First-principles data

WBeO₄ (I4₁/amd), temperature: 300, grain: 20 / Boltzmann equation in r²SCAN+U / mean lattice thermal conductivity at 300 K by the Boltzmann equation in r2SCAN+U 22.88 W/(m K) / lattice thermal conductivity in its worst direction at 300 K by the Boltzmann equation in r2SCAN+U 20.16 W/(m K) / ratio of the best direction's lattice thermal conductivity to the worst's at 300 K by the Boltzmann equation in r2SCAN+U 1.20 / mean width of the phonons, as a share of their frequency, at 300 K by the Boltzmann equation in r2SCAN+U 1.23 % / share of the lattice thermal conductivity that is tunnelling between modes at 300 K by the Boltzmann equation in r2SCAN+U 2.42 % / mean lattice thermal conductivity in r2SCAN+U at 300 K in grains of 20 nm 6.8 W/(m K)